Computed values

## TlAu(CN)4 (space group I41/a)
r²SCAN results
formation enthalpy: 0.49 eV per atom

## Ca₃Cu₂Zn₂P₄ (space group P-3m1, No. 164)
r²SCAN results
electronic contribution to the dielectric constant: 10.59
lowest zone-centre optical mode frequency: 63 cm^-1
maximum phonon frequency ω_max at Γ (with NAC): 333 cm^-1
mean wavenumber of the polar vibrational modes: 216 cm^-1

## CuTe (space group Cmcm)
r²SCAN results
density: 6.47 g/cm³
cohesive energy of the solid: 3.14 eV per atom
DOS at E_F: 0.31 per eV per atom
measured: CuTe (Pmmn): cohesive energy 578 kJ/mol, or 3 eV per atom (heats of formation); CuTe (orthorhombic, Pmmn): density 7.09 g/cm³ (298 K)

## Sr₂CaH₆ (space group P-3m1, No. 164)
r2SCAN+rVV10 results
CBM effective mass: 0.53 m0

## CsBaIrH₆ (space group F-43m, No. 216)
HSE results
calculated direct band gap: 4.24 eV

## Pd₃In (space group P4/mmm, No. 123)
DFT-LDA results
volume per atom: 15.2 Å³ per atom

## CaAuP (space group P63/mmc)
r2SCAN+rVV10 results
calculated energy gap: 0.00 eV

## 6H-Ba₃SrTa₂O₉, gap: G0W0, wavelength: 233, thickness: 500
an independent-particle absorption spectrum (r2SCAN+rVV10, shifted to G0W0's gap) results
calculated absorption onset offset E_onset − E_g: 0.11 eV
index of refraction at 233 nm: 2.13
birefringence at 233 nm: 0.098

## NbO(AsO₄) (space group P4/n, No. 85)
r²SCAN results
volume per atom: 12.6 Å³ per atom

## HgGaF4 (space group P-1)
HSE results
calculated direct band gap: 4.05 eV
calculated band gap including spin-orbit coupling: 4.00 eV

## TaH (space group P3₁21, No. 152)
r²SCAN results
density: 14.85 g/cm³
formation energy ΔE_cp relative to the most competing phases: 31 meV atom⁻¹
DOS at E_F: 0.25 per eV per atom
measured: TaH (phase not stated): density 15.1 g/cm³ (298 K)

## Na₂MgGeS₄ (space group Pc, No. 7)
r2SCAN+rVV10 results
density: 2.60 g/cm³
cohesive energy of the solid: 3.70 eV per atom

## hexagonal perovskite CsMgCl₃
r²SCAN results
remark: without LO-TO splitting
highest-frequency Γ mode without LO–TO splitting: 380 cm^-1

## L12 YPd3 (space group Pm-3m)
r²SCAN results
bulk modulus B: 138 GPa

## NaTe (space group Cmcm, No. 63)
r²SCAN results
electronic contribution to the dielectric constant: 7.06

## NaPdPCl₆ (space group P1, No. 1), temperature: 300
self-consistent phonons (a learned potential corrected by r2SCAN+rVV10, on DFT's structure as the potential relaxed it when warm) results
static ω_min in the supercell (SCPH, r2SCAN-corrected ML potential, T = 300 K): 11 cm^-1
static frequency of the softest cell-doubling mode at 300 K (SCPH, r2SCAN-corrected potential): 11 cm^-1
static-limit frequency of the softest q = 0 optical phonon at 300 K from SCPH with a machine-learned force field corrected to r²SCAN: 46 cm^-1
SCPH static frequency of the lowest Γ-point optical mode (if polar) at 300 K with an r2SCAN-corrected MLIP: 46 cm^-1
degree of anharmonicity at 300 K with zero-point vibrations included (SCPH, ML potential corrected to r2SCAN): 0.26
equilibrium volume at 300 K (SCPH, r2SCAN-corrected MLIP): 26.51 Å³ per atom